Relaxed structures from a DFT study of the reaction Si2H6* → 2 SiH3* on Si-terminated Mo3Si(110) precovered with 5.9 I per nm²

They can include metastable forms and reference structures, such as a clean host or a free molecule. Learned potentials proposed many of the starting structures, and made any amorphous part.

A slab (I8Mo48Si24), relaxed in rev-vdW-DF2 with the first 32 atoms held:
80
Lattice="11.9807 0 0 -3.9936 11.2955 0 0 0 25" pbc="T T F"
Si 5.99 0 6
Si 9.984 1.412 6
Si 1.997 2.824 6
Si 5.99 4.236 6
Si -1.997 5.648 6
Si 1.997 7.06 6
Si 5.99 8.472 6
Si -1.997 9.884 6
Mo 0.499 0.706 6.865
Mo 3.494 0.706 6.865
Mo -0.499 3.53 6.865
Mo 8.486 3.53 6.865
Mo 4.493 6.354 6.865
Mo 7.488 6.354 6.865
Mo 0.499 9.178 6.865
Mo 3.494 9.178 6.865
Mo 7.987 0.706 7.729
Mo 5.99 2.118 7.729
Mo 3.994 3.53 7.729
Mo 1.997 4.942 7.729
Mo 0 6.354 7.729
Mo -1.997 7.766 7.729
Mo 7.987 9.178 7.729
Mo 5.99 10.589 7.729
Mo 1.498 2.118 8.594
Mo 10.483 2.118 8.594
Mo 6.489 4.942 8.594
Mo 9.485 4.942 8.594
Mo 2.496 7.766 8.594
Mo 5.491 7.766 8.594
Mo -1.498 10.589 8.594
Mo 1.498 10.589 8.594
Si 11.977 0 9.442
Si 4.005 1.405 9.428
Si 7.993 2.816 9.435
Si 0.012 4.244 9.438
Si 3.996 5.649 9.435
Si 7.97 7.077 9.424
Si 0 8.477 9.435
Si 3.993 9.868 9.466
Mo 9.433 0.599 10.336
Mo 6.572 0.77 10.327
Mo 5.436 3.432 10.323
Mo 2.563 3.594 10.302
Mo -1.455 6.448 10.293
Mo -2.575 9.101 10.328
Mo 1.46 6.292 10.36
Mo 6.537 9.296 10.361
Mo 2.004 0.72 11.129
Mo -0.003 2.126 11.13
Mo 9.995 3.551 11.095
Mo 8.002 4.961 11.112
Mo 5.981 6.348 11.091
Mo 0 10.58 11.093
Mo 3.976 7.752 11.178
Mo 1.99 9.156 11.177
Mo 4.341 1.945 12.1
Mo 7.608 2.322 12.097
Mo 0.452 4.867 12.094
Mo 3.569 5.082 12.111
Mo 8.381 7.559 12.095
Mo -0.38 7.868 12.103
Mo 7.646 10.866 12.238
Mo 4.369 10.405 12.274
Si 6.009 0.013 12.677
Si 9.947 1.41 12.695
Si 2.032 2.921 12.682
Si 6.005 4.202 12.661
Si -1.912 5.706 12.667
Si 5.994 8.472 12.682
Si -2.021 9.881 12.662
Si 1.949 6.983 12.909
I 4.827 1.047 14.794
I 8.701 2.637 14.767
I 4.677 4.923 14.782
I 7.377 7.612 14.765
I -0.88 8.873 14.753
I -0.006 0.097 14.96
I 4.277 10.215 14.998
I 2.069 7.154 15.518
